Calculated properties

| crystal | space group | case | theory | volume [Å3/atom] |
|---|---|---|---|---|
| HfZrN2 | C2 | - | SevenNet-l3i5 (machine-learned potential) | 12 |
| CuIn | Imma | - | PBEsol | 17 |
| CoAgSi₂ | Pmn2₁ | at a pressure of 3 GPa | MACE-MPA-0 (machine-learned potential) | 14 |
| NbMoN2 | Imm2 | -1.5% biaxial strain in the (001) plane | PBEsol | 10 |